[DD-PBE0 on HSE06 geometries] wurtzite ZnO (P63mc), Pd on Zn's site, charge -1, spin 1/2, about Cs symmetry, nucleus: Zn with 4 O at 1.95 to 1.98 Å, 2.96 Å from the atom with the most spin, mean of 2 alike (remark: the isotropic part lacks core polarization): isotropic hyperfine coupling constant of ⁶⁷Zn = -6.03 MHz, ⁶⁷Zn dipolar hyperfine coupling T (A∥ = a_iso + 2T) = -0.61 MHz